Calculated properties

| Compound | Symmetry | Case | Method | Strain normal to the (001) plane [%] |
|---|---|---|---|---|
| Mg1 O6 Sb2 | P4_2/mnm, #136 | +1.5% isotropic strain within the (001) plane | DFT (PBE) | -0.808 |